r2SCAN meta-GGA gives Sr2NbO4 [I4/mmm] a formation energy per atom of -3.0 eV atom⁻¹. HSEsol gives KNa2Sb [P-3m1] a formation energy per atom of -0.5 eV atom⁻¹.